Calculations on a 5-atom Nb cluster on bare monoclinic HfO2(-111) (unreacted with the surface) with DFT-PBEsol (remark: the same calculation in r2SCAN+rVV10 missed its lab check) yield an energy of the heaped or upright form less the flat-lying form of -0.58 eV.
With DD-r²SCAN, we obtain for a pair made of a Si-site vacancy and a Sn atom occupying a Si lattice site in α-quartz SiO2 (overall spin moment 1 μB when the defect charge is -1, 0 μB when it is -2, metastable arrangement when it is -2) (remark: the same atoms are lower as another defect; it has rearranged away from the named sites) a mass-weighted displacement ΔQ between the charge states (-1/-2) of 9.66 amu^½ Å and a largest displacement of an atom between the charge states (-1/-2) of 0.76 Å.
With DD-r²SCAN + one-dimensional multiphonon theory with HSE06 coupling, we obtain for a Cu atom occupying a La lattice site in hexagonal La2O3 in P-3m1, #164 (total magnetization (μB): 1 for q = +1, 0 for q = 0) (remark: it has rearranged away from the named sites; the same atoms are lower as another defect; the host also self-traps holes; from an extrapolated curve; such values missed their lab check badly, and real capture can be far faster) a direct multiphonon capture cross-section at 300 K (hole capture at charge 0) of 5.4e-15 cm².
Calculations on Y on Ti's site in rutile TiO2 in P42/mnm (net spin 1 μB at charge 0 and 0 μB at charge -1) with hybrid DFT (HSE06) (remark: depends on the cell's size; such barriers missed their lab check, and real ones can be far lower) yield a classical capture barrier from the configuration-coordinate curves (electron capture at charge 0) of 0.65 eV.
With harmonic transition-state theory on optB88-vdW//rev-vdW-DF2, we obtain for the reaction of adsorbed Co(CH2CHCH2) with adsorbed H to give adsorbed Co and adsorbed CH3CHCH2 on the Co/Si-terminated (110) surface of CoSi2 (remark: the same calculation in rev-vdW-DF2 missed its lab check on barriers; the saddle is only one stage's, and another may be higher; DFT didn't follow the whole path) a log10 of the forward rate constant in s⁻¹ (200 °C, per site at unit coverages) of 6.1, a log10 of the forward rate constant in s⁻¹ (300 °C, per site at unit coverages) of 7.4, a log10 of the forward rate constant in s⁻¹ (400 °C, per site at unit coverages) of 8.2 and a log10 of the backward rate constant in s⁻¹ (300 °C, per site at unit coverages) of -0.2.
With DFT (r2SCAN), we obtain for Be migration by the vacancy mechanism in TaC in Fm-3m (on C's site, paired with a vacancy of C) (remark: this method missed its lab check) an activation energy of diffusion at a fixed vacancy concentration of 2.76 eV.
Calculations on the reaction Rh(MeCp)(chd)* → Rh(cyclo[CH2CHCHCHCHCH])(MeCp)* + H* on Rh(111) precovered with 10.2 H per nm² (1.57 nm² cell, chd: 1,3-cyclohexadiene) with harmonic transition-state theory on optB88-vdW//rev-vdW-DF2 (remark: the same calculation in rev-vdW-DF2 missed its lab check on clean surfaces' barriers; may be too fast, as any rise to the separated fragments isn't counted) yield a log10 of the forward rate constant in s⁻¹ (200 °C) of 5.7, a log10 of the forward rate constant in s⁻¹ (300 °C) of 6.9 and a log10 of the forward rate constant in s⁻¹ (400 °C) of 7.8.
With rev-vdW-DF2, we obtain for the reaction Ta(NH3)(Cp)* → Ta(Cp)* + NH3* on N-terminated ε-TaN(10-11) (remark: this method puts whole depositions too far uphill) a reaction energy (each species adsorbed separately) of -0.58 eV.
With r²SCAN on HSE06 geometries, we obtain for a pair made of an O-site vacancy and a Hf atom occupying an Al lattice site in α-Al2O3 in R-3c, #167 (charge -2, spin 1/2, about C1 symmetry, nucleus: Al with 5 O at 1.85 to 2.13 Å, 2.59 Å from the atom with the most spin) a quadrupole coupling eQVzz/h of ²⁷Al of -16.4 MHz and a net spin on the atom (in its Voronoi cell) of 0.061 electrons.
Calculations on an I atom occupying a Te lattice site in CdMg3Te4 in P-43m, #215 (atomically ordered alloy, each species in equilibrium with its pure elemental phase) with rev-vdW-DF2 with HSE06 band edges (remark: not checked against measurements) yield a formation energy with Fermi level in mid gap of 0.10 eV and a most stable charge with Fermi level in mid gap of 1 e.
Calculations on the etch step CH3F(g) → CH3 (on 3 Ti) + F (on 3 Ti) (CH3F breaking its C-F bond) on bare TiN(111), ending in Ti (0.93 nm² cell) with transition-state theory on RPBE//r²SCAN+rVV10 (remark: not checked against measurements; its electronic state is in doubt; r2SCAN+rVV10's magnetism here may be an artefact) yield a log10 of the rate of crossing the barrier in s⁻¹ (from the gas at 1 Torr, per free site, 600 °C) of 1.3.
Calculations on Au_Si near the interface of HfO2/SiO2 on Si-strained Si0.75Ge0.25(001) (3.0 Å inside Si0.75Ge0.25 from interface 1, the top Si0.75Ge0.25 (001) surface capped by SiO2) with DFT (r2SCAN) (remark: one site in one model) yield a transition level above valence band of Si0.75Ge0.25 (0/-1) of 0.11 eV.
Calculations on CH3CH2OH* → CH2CH2OH* + H* on Ir(111) already carrying 7.8 × 10¹⁴ Cl adatoms/cm² (1.03 nm² surface supercell) with rev-vdW-DF2 (remark: not checked against measurements; the layer rearranges into a higher form than its reference, and a lower one may exist; the search may have missed a lower arrangement of the layer) yield a reaction energy (each species adsorbed separately) of 0.89 eV.
With DFT (r2SCAN), we obtain for an O atom (neighbours Ga at 1.90 Å (which has 4 O), Zn at 1.97 Å (4 O), Zn at 1.98 Å (4 O), Zn at 2.06 Å (3 O); 2.71 Å from the defect) at an O vacancy holding one H (charge +1; as H on metal; the missing O was bonded to 4 Zn; nearest metals Zn at 2.0 Å, Zn at 2.0 Å, Zn at 2.9 Å, Zn at 2.9 Å and Zn at 3.3 Å) in amorphous In-Ga-Zn oxide (In:Ga:Zn = 1:3:6) (remark: such values missed their lab check; a learned potential made the glass) a quadrupole coupling C_Q of ¹⁷O of -2.75 MHz and a field-gradient asymmetry η of 0.75.
Calculations on an In atom (neighbours O at 2.07, 2.16, 2.18, 2.21, 2.44 and 2.47 Å; nearest metal Zn at 3.05 Å) in a-In-Zn-O (cation ratio In:Zn = 1:2) (quenched, defect-free, sample ID 3) with r²SCAN ΔSCF (remark: not checked against measurements; a learned potential made the glass) yield a core-level In 3d binding-energy shift (relative to its element's mean in the defect-free film) of 0.06 eV.
With r²SCAN-D4//ωB97X-D3(BJ), we obtain for the gas-phase dissociative ionization e⁻ + V(SiMe3)Cl3 → V(SiMe3)Cl2⁺ (rearranged) + Cl + 2 e⁻ (remark: not checked against measurements) a thermochemical threshold energy at 0 K of 10.43 eV.
With DFT (r2SCAN), we obtain for an O atom (bonded to 4 In; 2.62 Å from the defect) at interstitial H (charge -1; as H on metal; nearest metals In at 1.9 Å, In at 2.0 Å, In at 2.6 Å, In at 3.2 Å and In at 3.5 Å) in a-In-Zn-O (cation ratio In:Zn = 1:1) (remark: such values missed their lab check; a learned potential made the glass; usually not the lowest form at this charge) a quadrupole coupling C_Q of ¹⁷O of -2.47 MHz and a field-gradient asymmetry η of 0.68.
With PW6B95-D3(BJ)//ωB97X-D3(BJ), we obtain for the gas-phase protolysis ScCp2Cl + HCOOH → Sc(HCOO)Cp2 + HCl (remark: the same calculation in ωB97M-V missed its lab check on activation energies; the saddle lies below the separated products) an activation enthalpy at 298 K (from separated reactants, singlet path) of -29.3 kJ/mol.
With DFT (r2SCAN), we obtain for the H-decorated V_O near the interface between SiO2 and the polar GaN surfaces (5.8 Å deep in a-SiO2 on Ga-face GaN (0001), interface 1) (remark: one site in one model; the passivant doesn't stay bonded at the defect; the defect moves or rebonds away from this site; not checked against measurements) a passivation reaction energy (negative if exothermic) exchanging atoms with H2 molecules (Fermi level at mid-gap of GaN) of -0.87 eV.
Calculations on H3PO4-mediated Si–N bond cleavage in the SiF3-N(SiH3)2 cluster model of SiN_x in water (1 extra explicit H2O, 1 M etchant, associative mechanism) with PBE0-D3(BJ)/SMD//B3LYP-D4 (remark: this method missed its lab check; ωB97M-V's Si-N barriers are far below those from measured etch rates) yield a Gibbs energy barrier at 25 °C (largest rise from the reactants or any minimum reached first) of 38.7 kJ/mol and a log10 of the Eyring rate per bond in s⁻¹ (25 °C, 1 mol/L of etchant) of 6.0.
Calculations on wurtzite-structure CdS (P6₃mc) with an Al concentration of 1.2×10²¹ cm⁻³, i.e. 6.25% of the Cd replaced (ordered neutral dopants, r2SCAN+rVV10 lattice parameters of the pristine host, spin-orbit coupling neglected) with LAK on r²SCAN geometries (remark: the same calculation in HSE06 missed its lab check) yield a rise of the absorption edge (undoped host with as many electrons in rigid bands) of 1.521 eV, an optical effective mass (undoped host with as many electrons in rigid bands) of 0.508 m_e and a unscreened plasma energy (undoped host with as many electrons in rigid bands) of 1.84 eV.
Calculations on an N vacancy with added H near the interface of Al2SiO5 on GaN(0001) (0.8 Å into the GaN from interface 2, the N face, (000-1), of GaN against Al2SiO5) with hybrid DFT (HSE06) (remark: one site in one model; the passivant doesn't stay bonded at the defect; its depth differs with its charge) yield a net spin moment (charge state +2) of 0.00 μB, a length of the H atom's shortest bond, to O (charge state +2) of 1.008 Å and an intrinsic atomic orbital (IAO) charge of the H atom (charge state +2) of 0.40 e.
With DFT-PBEsol, we obtain for Ta randomly substituted for Mo in Mo in Im-3m, #229 (N_defects/N_sites = 6.0/100) a density of states at the Fermi level of 0.51 states/(eV atom).
Calculations on the reaction Ni(tmeda)Cl2* + Al(CH3)3* → Ni(tmeda)Cl* + Al(CH3)3Cl* on Ni(111) (tmeda: tetramethylethylenediamine) with harmonic transition-state theory on rev-vdW-DF2 (remark: this method missed its lab check on barriers; the path may rise further; only an estimate, as no saddle converged) yield a log10 of the forward rate constant in s⁻¹ (200 °C, per site at unit coverages) of 13.0, a log10 of the forward rate constant in s⁻¹ (300 °C, per site at unit coverages) of 13.1 and a log10 of the forward rate constant in s⁻¹ (400 °C, per site at unit coverages) of 13.1.